Calculated properties

compound	theory	shortest bond from adsorbate C to surface W [Å]	shortest bond from adsorbate H to surface W [Å]	longest C-H bond length within the adsorbate [Å]	longest C-C bond length within the adsorbate [Å]
CH3C(CH)CH2 on W(110)	rev-vdW-DF2	2.18	2.03	1.16	1.50